Computed values

Zr₂TiVN₄ [P3m1] by DFT-PBEsol -> bulk modulus B0 278 GPa
SrAu₂PdGe [Imm2] by PET-MAD-S 1.6 (machine-learned potential) (remark: doubtful: it relaxed to a cell whose proportions differ from the given one's by over 8%) -> polycrystalline shear modulus in the Voigt-Reuss-Hill approximation 9.95 GPa, Hill-averaged Young's modulus 28.73 GPa, VRH Poisson's ratio 0.444, longitudinal sound velocity vl (polycrystalline) 3.094 km/s, isotropic aggregate VS 0.985 km/s, elastic Debye temperature θD 120.3 K
Zn5S2Se3 [Imm2], -1.2% uniaxial strain along [010] by DFT-r2SCAN -> a-axis lattice constant 3.927 Å, unit cell dimension b 19.41 Å, cell parameter along the c axis 5.592 Å, density 4.895 g cm⁻³, ⟨dNN⟩ 2.367 Å, d_min(S–first shell) 2.327 Å
ZnGa2SnN4 [Pmm2] by vdW-DF2 -> calculated Eg 0.00 eV